{"compound": "CuAu₂InSb₂", "space_group": "P4̄m2", "method": "TPSS", "DOS within ~0.2 eV of E_F [states/eV per atom]": 0.334}
{"compound": "NiCr2SnO6", "space_group": "R3", "method": "r2SCAN", "ρ [g/cm³]": 6.060, "mean NN distance [Å]": 1.984, "a [Å]": 5.106, "c [Å]": 13.74, "average distance from the Ni site to its 6 nearest neighbors [Å]": 2.078}
{"compound": "Mn₄S₃Se", "space_group": "Cm", "method": "r2SCAN+rVV10", "remark": "not the ground state", "cell volume per atom [Å^3/atom]": 23.0}
{"compound": "Nb₄CN", "space_group": "C2/m", "method": "HSE06", "theoretical band-gap energy [eV]": 0.00}
{"compound": "CdZn₄S₃Se₂", "space_group": "R3m", "method": "PET-OMAD-S (machine-learned potential)", "elastic stiffness constant C44 [GPa]": 22.64, "ν_H": 0.321, "polycrystalline longitudinal sound velocity [km s⁻¹]": 4.582, "v_t (polycrystal) [km s⁻¹]": 2.355, "elastic Debye temperature θ_D [K]": 282.5}
{"compound": "HfPdAgGa", "space_group": "F4̄3m", "method": "r2SCAN+rVV10", "DOS within ~0.2 eV of E_F [states/eV per atom]": 0.334, "Fermi-surface average of v_F [10⁵ m/s]": 5.789}
{"compound": "SnPt₃Te₈", "space_group": "C2/m", "method": "OFR2", "DOS within ~0.4 eV of E_F [states/eV per atom]": 0.357}
{"compound": "SrZrRh₂", "space_group": "P4/mmm", "method": "PBEsol", "remark": "without LO-TO splitting", "top zone-centre optical mode [1/cm]": 208}
{"compound": "Ga₂AlPSb₂", "space_group": "I4̄m2", "method": "OFR2", "theoretical band-gap energy [eV]": 0.64}
{"compound": "Rb₂CaThO₄", "space_group": "P2/m", "method": "r2SCAN", "shortest Th–X distance (X in the first shell) [Å]": 2.279, "distance from thorium to the furthest atom in its first coordination sphere [Å]": 2.383}
{"compound": "LaAgPt₂Zn₂", "space_group": "Cccm", "method": "r2SCAN", "remark": "without LO-TO splitting", "top zone-centre optical mode [1/cm]": 259}
{"compound": "BaSrPd₂Al₄", "space_group": "Amm2", "method": "r2SCAN", "ρ [g/cm³]": 4.794, "mean NN distance [Å]": 2.706, "a [Å]": 7.462, "b lattice parameter [Å]": 4.281, "c [Å]": 11.83, "average Sr-site bond length (first coordination sphere) [Å]": 3.145}
{"compound": "tungsten dioxydichloride", "space_group": "Pmc2₁", "system": "-3% biaxial strain in the (100) plane", "method": "r2SCAN+rVV10", "wavenumber of the lowest-lying optical phonon at the Brillouin zone centre (negative if imaginary) [1/cm]": 39.92}
{"compound": "HfPt₃S₆Se₂", "space_group": "P3m1", "method": "DSH", "theoretical lowest direct band-gap energy E_dir [eV]": 1.435}
{"compound": "Mo2ReSSe5", "space_group": "Cm", "system": "-0.8% biaxial strain in the (001) plane", "method": "r2SCAN+D3(BJ)", "a [Å]": 5.625, "b lattice parameter [Å]": 9.715, "c [Å]": 6.717, "ρ [g/cm³]": 7.569, "mean NN distance [Å]": 2.452, "shortest S–X distance (X in the first shell) [Å]": 2.359}
{"compound": "HfZrRu₂Sn₂", "space_group": "P4̄m2", "method": "r2SCAN", "DOS within ~0.2 eV of E_F [states/eV per atom]": 1.454}